| crystal | method | remark | result |
|---|---|---|---|
| YF₃(001) with a Nb(110) overlayer | r2SCAN+rVV10 with HSE06 band edges | - | electron barrier 3.34 eV |
| β-Ga₂O₃(001)/CoAl interface | r2SCAN with HSE06 band edges | this method failed its lab check | electron barrier -0.03 eV; hole barrier 4.22 eV |
| InP(110)/TaB₂ interface | r2SCAN with HSE06 band edges | this method failed a lab check: a barrier's change between two contacts on one III–V crystal; this method failed a lab check: a barrier's change between two nitrides or other such compounds on Si or Ge | electron barrier 0.39 eV; hole barrier 0.95 eV |
| In₂AsP(001)/VP₄ interface | r2SCAN with HSE06 band edges | this method failed its lab check | electron barrier 0.04 eV; hole barrier 0.71 eV |
| Si(001)/TaSi₂ interface, with La segregation | r2SCAN with HSE06 band edges | this method failed its lab check | electron barrier 0.24 eV; hole barrier 0.88 eV |
| LiTaO₃(101̄0) with a Na(110) overlayer | r2SCAN+rVV10 with HSE06 band edges | - | electron barrier 0.40 eV |
| monolayer WSe2 on W(111) | r2SCAN+rVV10 with HSE06 band edges | this method failed a lab check: a barrier's change between two contacts, against spectra | electron barrier 0.684 eV; hole barrier 1.065 eV |
| AlGaN₂(0001̄)/IrTe₂ interface | r2SCAN with HSE06 band edges | this method failed its lab check | electron barrier 2.98 eV; hole barrier 1.20 eV |
| ZnO(0001)/YAu interface | r2SCAN with HSE06 band edges | this method failed its lab check | electron barrier -0.99 eV; hole barrier 3.49 eV |
| tetragonal ScPO₄(110) contacted by cubic TaC(100) | r2SCAN+rVV10 with HSE06 band edges | this method failed a lab check: a barrier's change between two metals on one substrate | electron barrier 1.59 eV; hole barrier 5.12 eV |
| SrHfO₃(001) with a Sn(100) overlayer | r2SCAN+rVV10 with HSE06 band edges | - | electron barrier 1.86 eV |
| P-6m2 WN(10-10) on I4/mcm Ba3TiS5(001) | r2SCAN+rVV10 with HSE06 band edges | this method failed a lab check: a barrier's change between two metals on one substrate | electron barrier 0.88 eV; hole barrier 1.32 eV |